Calculations on rhombohedral BaLi4As2 (No. 166) with GGA-PBEsol yield a volume of 20.1 Å^3/atom. With LDA, we obtain for tetragonal Ni3Pd2PtCo4 (No. 99) a magnetization M of 0.96 Bohr magnetons per atom.